Computed values

We ran binary-encounter-Bethe (BEB) theory on G0W0 levels//ωB97X-D3(BJ) on gaseous PMe3 (name: trimethylphosphine) (remark: not checked against measurements) and found that its total electron-impact ionization cross section at 70 eV is 13.7 Å², its total electron-impact ionization cross section at 100 eV is 13.1 Å², its total electron-impact ionization cross section at 200 eV is 10.0 Å², its total electron-impact ionization cross section at 500 eV is 5.71 Å² and its total electron-impact ionization cross section at 1000 eV is 3.42 Å². We ran binary-encounter-Bethe (BEB) theory on G0W0 levels//ωB97X-D3(BJ) on gaseous Mg(OH)(OtBu) (name: (tert-butoxo)(hydroxo)magnesium) (remark: not checked against measurements) and found that its total electron-impact ionization cross section at 70 eV is 18.5 Å², its total electron-impact ionization cross section at 100 eV is 18.1 Å², its total electron-impact ionization cross section at 200 eV is 14.4 Å², its total electron-impact ionization cross section at 500 eV is 8.51 Å² and its total electron-impact ionization cross section at 1000 eV is 5.17 Å².